Formula	System	Theory	Remark	Electron-impact ionization rate coefficient (Maxwellian electrons, kT = 2 eV) [m³/s]	Electron-impact ionization rate coefficient (Maxwellian electrons, kT = 3 eV) [m³/s]	Electron-impact ionization rate coefficient (Maxwellian electrons, kT = 5 eV) [m³/s]	Electron-impact ionization rate coefficient (Maxwellian electrons, kT = 10 eV) [m³/s]
gaseous ZnH(iPr)	name: hydrido(isopropyl)zinc	binary-encounter-Bethe (BEB) theory on G0W0 levels//ωB97X-D3(BJ)	not checked against measurements	3.4e-16	2.6e-15	1.7e-14	8.7e-14